{"formula": "ScAlGe", "sg": "Cmcm", "case": "r2SCAN structure, axes a < c < b", "xc": "r²SCAN with spin–orbit coupling + Boltzmann transport with a constant mean free path", "remark": "the same calculation in r2SCAN missed its lab check", "apparent carrier density from the size of the mean Hall coefficient at 295 K [×10²² cm⁻³]": 1.75, "Hall mobility at 295 K per nm of mean free path [cm²/(V s)]": 1.82}
{"formula": "Ba", "sg": "Fm-3m", "case": "r2SCAN structure", "xc": "PBEsol + Boltzmann transport with a constant mean free path", "remark": "the same calculation in r2SCAN missed its lab check; the lattice has imaginary phonons at 295 K in one or more functionals", "apparent carrier density from the size of the mean Hall coefficient at 295 K [×10²² cm⁻³]": 0.437, "Hall mobility at 295 K per nm of mean free path [cm²/(V s)]": 4.84}